Within r2SCAN+rVV10, MnFeSnSe3 in Cmcm is found to have a density ρ of 5.98 g cm⁻³, an E_hull (compound itself excluded from the hull) of 121 meV atom⁻¹, an E_coh of 3.80 eV atom⁻¹ and a N(EF) of 0.10 per eV per atom. Within r2SCAN, Al2B5 in Cmcm is found to have a volume of 8.8 Å^3/atom. Within r2SCAN, Ti2W3Pt(110) surface in No. 123 is found to have a vacuum work function of 4.60 eV. GeW2O6 in No. 11 was studied in r2SCAN+rVV10, where its magnetic moment per atom equals 0.00 μB/atom. Within r2SCAN, CuGaS2 in No. 140 is found to have a magnetic moment per atom of 0.00 μB/atom. Within r2SCAN+rVV10, Al(C2N3)(CN2) in No. 51 is found to have a calculated min. direct gap of 3.31 eV. Within r2SCAN+rVV10, Al4(P2S6)3 in No. 5 is found to have a G-modulus of 22 GPa and a modulus of elasticity in tension of 54 GPa. Within r2SCAN+U, Ni(BF4)F2 in No. 2 is found to have a ΔEf of -2.40 eV atom⁻¹. Within r2SCAN, Mg2VRh5B2 in No. 127 is found to have a volume of 12.7 Å^3/atom. K2LiSb3O9 in No. 147 was studied in HSE06, where its calculated min. direct gap equals 4.81 eV. IrV2O5 in No. 9 was studied in r2SCAN+U, where its density ρ equals 7.39 g cm⁻³ and its E_hull (compound itself excluded from the hull) equals 96 meV atom⁻¹. Ru2P2S in No. 62 was studied in r2SCAN+rVV10, where its ΔEf equals -0.59 eV atom⁻¹. BiMo2O7(O3) in No. 11 was studied in r2SCAN+rVV10 (remark: the magnetic order is undecided), where its magnetic moment per atom equals 0.08 μB/atom. Within r2SCAN, InAlSnO4 in Pc is found to have a magnetic moment per atom of 0.00 μB/atom. CuAu-ordered CuInS2 was studied in r2SCAN, where its B0 equals 74 GPa. Experiment gives CuInS2 (chalcopyrite, I-42d) a bulk modulus of 71.1 GPa. Within r2SCAN, ZnRu2O5 in Pmn21 is found to have a ΔEf of -1.28 eV atom⁻¹.